DFT results

GaPtZr₄ in #124 / DFT-r2SCAN / occupation n_4p per Ga atom 2.5 / Ga 4p-band center vs. EF (occupied states) -2.11 eV
Ga₉Ni₁₃ in #12 / DFT-r2SCAN / occupation n_3d per Ni atom 8.9 / Ni 3d-band center vs. EF (occupied states) -1.99 eV / occupation n_4s per Ga atom 1.2 / Ga 4s-band center vs. EF (occupied states) -7.20 eV / occupation n_4p per Ga atom 2.4 / Ga 4p-band center vs. EF (occupied states) -4.15 eV